{"compound": "Si(100)-(2×1), with one Cl on each dimer atom", "system": "reaction Cl* + SiHCl3 → H* + SiCl4, 1.18 nm² cell", "method": "rev-vdW-DF2//r2SCAN+rVV10", "remark": "r2SCAN+rVV10 missed its lab check on barriers", "activation energy from the adsorbed state [eV]": 1.86, "ETS relative to the separated reactants [eV]": 1.61}
{"compound": "hydroxylated α-cristobalite SiO2(101) with 4.9 single silanols per nm²", "system": "reaction Hf-O-H* + ZnEt2 → Hf-O-ZnEt* + C2H6 (next cycle's ligand exchange; following O-H* + HfCl4 → O-HfCl3* + HCl and then O-HfCl3* + H2O → O-HfCl2(OH)* + HCl and then O-HfCl2(OH)* + H2O → O-HfCl(OH)2* + HCl and then O-HfCl(OH)2* + H2O → O-Hf(OH)3* + HCl; the grafted Hf is bonded to one O and one OH of the surface), periodic surface cell, 1.63 nm²", "method": "r2SCAN+rVV10", "remark": "this method missed its lab check on barriers", "activation barrier relative to the adsorbed state [eV]": 0.78, "ETS relative to separated reactants [eV]": -0.01, "reverse barrier from the adsorbed products [eV]": 1.63, "overall energy barrier including desorption (largest rise from any state to a later one) [eV]": 0.78}